Simulation summary

CsTlZrTe2Se (space group P21/c)
functional: r²SCAN
ρ: 5.55 g cm⁻³
cohesive energy (E$_{coh}$): 3.72 eV atom⁻¹

CdGa4ON4 (space group P3m1), no spin
functional: r²SCAN
ρ: 6.33 g cm⁻³
cohesive energy (E$_{coh}$): 4.15 eV atom⁻¹

B2 C2 Mg1 (space group Pbcn)
functional: r²SCAN
ρ: 2.45 g cm⁻³
formation energy with respect to competing phases: 23 meV/atom
cohesive energy (E$_{coh}$): 6.07 eV atom⁻¹

RaIn4S7 (space group Pc)
functional: r²SCAN
ρ: 4.48 g cm⁻³
formation energy with respect to competing phases: 44 meV/atom
cohesive energy (E$_{coh}$): 3.68 eV atom⁻¹

Be1 Cu2 S4 Si1 (space group Pmn2$_1$)
functional: r²SCAN
ρ: 3.66 g cm⁻³
formation energy with respect to competing phases: 22 meV/atom
cohesive energy (E$_{coh}$): 4.22 eV atom⁻¹

Ba1 Bi1 Cd1 Mg1 Sb1 (space group P2/m)
functional: r²SCAN
ρ: 5.99 g cm⁻³
formation energy with respect to competing phases: 7 meV/atom
cohesive energy (E$_{coh}$): 2.69 eV atom⁻¹

C6 Hf4 Ta5 (space group Cm)
functional: PBEsol
ρ: 14.10 g cm⁻³
formation energy with respect to competing phases: 13 meV/atom
Fermi-level density of states: 0.21 per eV per atom

Ca1 Mg1 Na1 O1 Sb1 (space group Pmmm)
functional: r²SCAN+rVV10
ρ: 3.97 g cm⁻³
formation energy with respect to competing phases: 217 meV/atom
cohesive energy (E$_{coh}$): 3.74 eV atom⁻¹

Cl1 Nb1 O1 (space group R3m)
functional: r²SCAN+rVV10
ρ: 5.32 g cm⁻³
formation energy with respect to competing phases: 227 meV/atom
cohesive energy (E$_{coh}$): 5.63 eV atom⁻¹

Cr3 O5 (space group P$\bar{1}$)
functional: r²SCAN+U
ρ: 4.60 g cm⁻³
formation energy with respect to competing phases: 88 meV/atom

B1 Gd2 Si1 (space group Amm2)
functional: r²SCAN
ρ: 7.45 g cm⁻³
formation energy with respect to competing phases: 143 meV/atom
cohesive energy (E$_{coh}$): 5.29 eV atom⁻¹
Fermi-level density of states: 0.24 per eV per atom

Ge1 H1 I1 Si1 (space group P3m1)
functional: r²SCAN+rVV10
ρ: 3.94 g cm⁻³
formation energy with respect to competing phases: 120 meV/atom
cohesive energy (E$_{coh}$): 3.19 eV atom⁻¹

Ag1 Nb1 O6 W1 (space group F$\bar{4}$3m)
functional: r²SCAN+U
ρ: 6.80 g cm⁻³
formation energy with respect to competing phases: 47 meV/atom

O4 S1 Si1 (space group P2$_1$/c)
functional: r²SCAN+rVV10
ρ: 2.50 g cm⁻³
formation energy with respect to competing phases: 88 meV/atom
cohesive energy (E$_{coh}$): 5.16 eV atom⁻¹

Mg2 Mo3 O8 (space group R3m)
functional: r²SCAN
ρ: 5.23 g cm⁻³
formation energy with respect to competing phases: 94 meV/atom
cohesive energy (E$_{coh}$): 5.65 eV atom⁻¹

Li3 O12 Sm3 Te2 (space group Ia$\bar{3}$d)
functional: HSE06
ρ: 6.33 g cm⁻³
formation energy with respect to competing phases: -46 meV/atom

O4 Ru1 Ti1 (space group Cmmm)
functional: r²SCAN
ρ: 5.59 g cm⁻³
cohesive energy (E$_{coh}$): 5.92 eV atom⁻¹
Fermi-level density of states: 0.104 per eV per atom

Al2 O5 Si1 (space group Pmmn)
functional: r²SCAN
ρ: 3.64 g cm⁻³
formation energy with respect to competing phases: 31 meV/atom
cohesive energy (E$_{coh}$): 6.42 eV atom⁻¹
expt.: Al2 O5 Si1 (β): density = 3.25 g/cm³

(BF3)(SOClF)(CF4)2 (space group P1)
functional: r²SCAN+D4
ρ: 2.11 g cm⁻³
formation energy with respect to competing phases: 13 meV/atom

skutterudite rhodium triantimonide
functional: r²SCAN
ρ: 7.71 g cm⁻³
formation energy with respect to competing phases: -65 meV/atom
cohesive energy (E$_{coh}$): 3.71 eV atom⁻¹
Fermi-level density of states: 0.003 per eV per atom
expt.: density = 7.9 g/cm³ (skutterudite, 298 K, X-ray density)

Al2 As1 Ge4 Y3 Zn2 (space group P2/m)
functional: r²SCAN
ρ: 5.35 g cm⁻³
formation energy with respect to competing phases: -4 meV/atom
cohesive energy (E$_{coh}$): 4.15 eV atom⁻¹
Fermi-level density of states: 0.12 per eV per atom

Au6Sn7Si3P12 (space group R3)
functional: r²SCAN+rVV10
ρ: 6.99 g cm⁻³
formation energy with respect to competing phases: 41 meV/atom
cohesive energy (E$_{coh}$): 3.82 eV atom⁻¹

In1 O1 Sc1 (space group R$\bar{3}$m)
functional: r²SCAN
ρ: 5.52 g cm⁻³
formation energy with respect to competing phases: 102 meV/atom
cohesive energy (E$_{coh}$): 5.31 eV atom⁻¹
Fermi-level density of states: 0.44 per eV per atom

cubic spinel AgIn$_5$S$_8$ (space group F$\bar{4}$3m)
functional: r²SCAN
ρ: 4.84 g cm⁻³
formation energy with respect to competing phases: -13 meV/atom
cohesive energy (E$_{coh}$): 3.47 eV atom⁻¹
expt.: Ag0.5In2.5S4 (alloy, spinel, Fd-3m): density = 4.92 g/cm³ (X-ray density)